Computed values

| compound | symmetry | system | theory | remark | work function [eV] |
|---|---|---|---|---|---|
| rhombohedral Mn₃Sb₂(10-11) surface | R-3m, rhombohedral | 9.0 Å thick film | DFT (r2SCAN) | doubtful | 4.3 |